WGeSi [I4mm], neutral Ge vacancy, 27-atom cell, from the pure elements | PET-OMAD-S (machine-learned potential) | E_f 1.78 eV
HfNbS4 [P-3m1], neutral S vacancy (next to 3 Hf), 24-atom cell, from the pure elements | r²SCAN (remark: doubtful: it includes the strain energy of another functional's geometry) | E_f 3.90 eV